Computed values

- rhodium (Fm-3m, cubic), freestanding [111]-oriented nanowire, 1.06 nm in diameter,, 42 atoms per unit cell: r²SCAN fraction of bulk bonds broken in the ideal cut (bond cutoff 3.23 Å) 25 %, share of atoms with fewer nearest neighbours than in the bulk (ideal cut) 71 %
- titanium nitride (Fm-3m, cubic), freestanding [111]-oriented nanowire, 0.48 nm in diameter,, Ti7N7 per period, 14 atoms in total: r²SCAN fraction of bulk bonds broken in the ideal cut (bond cutoff 2.54 Å) 43 %, share of atoms with fewer nearest neighbours than in the bulk (ideal cut) 86 %
- RuAl (Pm-3m), free-standing 1.47 nm diameter [100] nanowire, 38 atoms per repeat, as Al19Ru19: r²SCAN fraction of bulk bonds broken in the ideal cut (bond cutoff 3.1 Å) 17 %, share of atoms with fewer nearest neighbours than in the bulk (ideal cut) 58 %
- iridium (Fm-3m, cubic), freestanding [111]-oriented nanowire, 0.57 nm in diameter,, 12 atoms per unit cell: r²SCAN fraction of bulk bonds broken in the ideal cut (bond cutoff 3.27 Å) 46 %, share of atoms with fewer nearest neighbours than in the bulk (ideal cut) 100 %
- copper dialuminide (I4/mcm, tetragonal), freestanding [100]-oriented nanowire, 0.6 nm in diameter,, Al8Cu4 per period, 12 atoms in total: r²SCAN fraction of bulk bonds broken in the ideal cut (bond cutoff 3.06 Å) 42 %, share of atoms with fewer nearest neighbours than in the bulk (ideal cut) 92 %
- molybdenum disilicide (I4/mmm, tetragonal), freestanding [100]-oriented nanowire, 0.56 nm in diameter,, Mo2Si4 per period, 6 atoms in total: r²SCAN fraction of bulk bonds broken in the ideal cut (bond cutoff 3.13 Å) 47 %, share of atoms with fewer nearest neighbours than in the bulk (ideal cut) 100 %
- platinum silicide (Pnma, orthorhombic), freestanding [100]-oriented nanowire, 0.45 nm in diameter,, Pt3Si3 per period, 6 atoms in total: r²SCAN fraction of bulk bonds broken in the ideal cut (bond cutoff 2.9 Å) 50 %, share of atoms with fewer nearest neighbours than in the bulk (ideal cut) 100 %
- niobium (Im-3m, cubic), freestanding [100]-oriented nanowire, 0.65 nm in diameter,, 6 atoms per unit cell: r²SCAN fraction of bulk bonds broken in the ideal cut (bond cutoff 3.45 Å) 43 %, share of atoms with fewer nearest neighbours than in the bulk (ideal cut) 100 %
- AlIr (Pm-3m, cubic), freestanding [100]-oriented nanowire, 0.48 nm in diameter,, Al2Ir2 per period, 4 atoms in total: r²SCAN fraction of bulk bonds broken in the ideal cut (bond cutoff 3.11 Å) 50 %, share of atoms with fewer nearest neighbours than in the bulk (ideal cut) 100 %
- AlPt (P213, cubic), freestanding [110]-oriented nanowire, 0.95 nm in diameter,, Al17Pt17 per period, 34 atoms in total: r²SCAN fraction of bulk bonds broken in the ideal cut (bond cutoff 3.12 Å) 28 %, share of atoms with fewer nearest neighbours than in the bulk (ideal cut) 82 %
- WSi2 (I4/mmm), free-standing 1.26 nm diameter [100] nanowire, 30 atoms per repeat, as W10Si20: r²SCAN fraction of bulk bonds broken in the ideal cut (bond cutoff 3.13 Å) 21 %, share of atoms with fewer nearest neighbours than in the bulk (ideal cut) 57 %
- scandium trialuminide (Pm-3m, cubic), freestanding [111]-oriented nanowire, 0.61 nm in diameter,, Al9Sc3 per period, 12 atoms in total: r²SCAN fraction of bulk bonds broken in the ideal cut (bond cutoff 3.47 Å) 46 %, share of atoms with fewer nearest neighbours than in the bulk (ideal cut) 100 %